| compound | space group | case | method | remark | result |
|---|---|---|---|---|---|
| CuPt-ordered GaAlAs₂ | - | -0.75% uniaxial strain along [0001] | LDA | - | lowest zone-center optical phonon frequency (negative if imaginary) 62.81 cm⁻¹ |
| silicon(IV) oxide | No. 74 | - | PBE | - | lowest zone-center optical phonon frequency (negative if imaginary) -65.75 cm⁻¹ |
| wurtzite zinc monoxide | - | +1.5% uniaxial strain along [11-20], other dimensions held | PET-OMat-S+D3(BJ) (machine-learned potential) | - | lowest zone-center optical phonon frequency (negative if imaginary) 95.56 cm⁻¹ |
| CeB₃C₃ | No. 160 | - | PET-OMat-S (machine-learned potential) | - | lowest zone-center optical phonon frequency (negative if imaginary) -100.4 cm⁻¹ |
| PbAu2O4 | I41/a | - | MACE-MPA-0 (machine-learned potential) | - | lowest zone-center optical phonon frequency (negative if imaginary) 50.93 cm⁻¹ |
| Cu3Au-type HfRh₃ | - | -3.6% biaxial strain in the (001) plane | rev-vdW-DF2 | - | lowest zone-center optical phonon frequency (negative if imaginary) 120.1 cm⁻¹ |
| FePt₂Ni | No. 156 | - | PET-OMat-S (machine-learned potential) | - | lowest zone-center optical phonon frequency (negative if imaginary) 45.35 cm⁻¹ |
| Li₂AgAl | No. 225 | - | PBEsol | - | lowest zone-center optical phonon frequency (negative if imaginary) 138.1 cm⁻¹ |
| Li₅SbO₅ | No. 12 | +3% uniaxial strain along [001] | PBEsol | - | lowest zone-center optical phonon frequency (negative if imaginary) 134.6 cm⁻¹; relative permittivity εr (electronic contribution, averaged over directions) 3.297; zero-frequency electronic refractive index (directional average) 1.816 |
| HfZrSi₂Se₈ | No. 119 | - | PBE | - | lowest zone-center optical phonon frequency (negative if imaginary) -45.25 cm⁻¹ |
| In₂PAs | No. 115 | +6.75% shear strain between [001] and [100] | GFN1-xTB (tight binding) | - | lowest zone-center optical phonon frequency (negative if imaginary) 33.53 cm⁻¹ |
| CdHfO₂Se | No. 123 | - | PET-OMat-S (machine-learned potential) | - | lowest zone-center optical phonon frequency (negative if imaginary) -226.2 cm⁻¹ |
| Pd₃Cd₃P₂ | No. 6 | - | PET-OMAD-S (machine-learned potential) | - | lowest zone-center optical phonon frequency (negative if imaginary) 57.63 cm⁻¹ |
| TaNbP₂ | No. 7 | +2% biaxial strain in the (001) plane | PET-OMat-S+D3(BJ) (machine-learned potential) | - | lowest zone-center optical phonon frequency (negative if imaginary) 128.0 cm⁻¹ |
| InMgBiH₆ | No. 156 | - | PBEsol | - | lowest zone-center optical phonon frequency (negative if imaginary) 57.33 cm⁻¹ |
| barium monosulfide | No. 194 | +2.4% uniaxial strain along [1-100] | r2SCAN | - | lowest zone-center optical phonon frequency (negative if imaginary) 46.90 cm⁻¹ |
| Ni2SO | P4/mmm | - | PBE | doubtful | lowest zone-center optical phonon frequency (negative if imaginary) -70.57 cm⁻¹ |
| TiW₆ | No. 69 | - | PET-OMAD-S (machine-learned potential) | - | lowest zone-center optical phonon frequency (negative if imaginary) 44.29 cm⁻¹ |
| L12 PaIr₃ | - | -1.2% biaxial strain in the (001) plane | r2SCAN | - | lowest zone-center optical phonon frequency (negative if imaginary) 127.1 cm⁻¹ |
| Pb₂SeTe | No. 166 | +1% biaxial strain in the (0001) plane, other dimensions held | GFN1-xTB (tight binding) | - | lowest zone-center optical phonon frequency (negative if imaginary) -59.62 cm⁻¹ |
| Ga₃Al₃As₂Sb₄ | No. 8 | - | PET-OMat-S (machine-learned potential) | - | lowest zone-center optical phonon frequency (negative if imaginary) 41.52 cm⁻¹ |
| Pb2SnTiO6 | R3m | - | MACE-MPA-0 (machine-learned potential) | - | lowest zone-center optical phonon frequency (negative if imaginary) -99.07 cm⁻¹ |
| Y₄InN₅ | No. 166 | - | MACE-MPA-0 (machine-learned potential) | - | lowest zone-center optical phonon frequency (negative if imaginary) 67.61 cm⁻¹ |
| octalithium stannate | No. 148 | - | PET-OMat-S+D3(BJ) (machine-learned potential) | - | lowest zone-center optical phonon frequency (negative if imaginary) 206.1 cm⁻¹ |